Calculated properties

am-Ga2O3, Ga atom (bonded to 4 O; 3.26 Å from the defect) at interstitial H (charge -1; as H on metal; nearest metals Ga at 1.6 Å, Ga at 2.5 Å, Ga at 3.0 Å, Ga at 3.2 Å and Ga at 3.3 Å)
functional: r²SCAN
remark: not checked against measurements; a learned potential made the glass; usually not the lowest form at this charge; includes a lasting rearrangement of the glass; without the cell's charged background, about 0.2 eV higher per unit of positive charge; with the core hole its sign may differ
initial-state Ga 1s core-level shift (CLS) from the mean Ga binding energy in the defect-free film: 0.45 eV
initial-state Ga 1s core-level binding energy shift relative to the same atom in the defect-free structure: 0.02 eV

amorphous Ga-Zn oxide (Ga:Zn = 2:1), Ga atom (bonded to 4 O; 1.85 Å from the defect) at an O vacancy (charge +2; the missing O was bonded to 2 Ga and 1 Zn; nearest metals Ga at 1.9 Å, Ga at 2.0 Å, Zn at 2.0 Å, Zn at 3.2 Å and Ga at 3.3 Å)
functional: r²SCAN
remark: not checked against measurements; a learned potential made the glass; includes a lasting rearrangement of the glass; without the cell's charged background, about 0.2 eV higher per unit of positive charge; with the core hole its sign may differ
initial-state Ga 1s core-level shift (CLS) from the mean Ga binding energy in the defect-free film: -0.17 eV
initial-state Ga 1s core-level binding energy shift relative to the same atom in the defect-free structure: -0.08 eV